{"compound": "hafnium nickel sulfide HfNi4S4", "space_group": "I-42m", "system": "(110) biaxial strain, ε = +0.5%", "method": "r2SCAN", "length of lattice vector a [Å]": 5.326, "c lattice constant [Å]": 10.47, "calculated density [g/cm^3]": 6.058, "nearest-neighbor distance averaged over all atoms [Å]": 2.224, "shortest bond length from Hf to its first coordination sphere [Å]": 2.392, "distance from Hf to its farthest first-shell neighbor [Å]": 2.684}
{"compound": "intermetallic RuIn3", "space_group": "P42/mnm", "system": "uniaxial strain ε = -0.8% along [100]", "method": "HSE06", "theoretical bandgap energy [eV]": 0.57}